Calculated properties

crystal & system & functional & remark & hole conductivity effective mass (directional harmonic mean) [m_0] \\
\hline
antifluorite potassium telluride & [001]–[110] shear strain: +6.75% & AM05 & doubtful & 2.362 \\